Calculations on Zn2HgBiI3 (space group Pm) with vdW-DF3-opt1 (remark: doubtful: it includes the strain energy of another functional's geometry) yield a Hg₃BiI₃–Zn₃BiI₃ mixing energy (Pm endmembers as reference) of 1.816 meV/atom.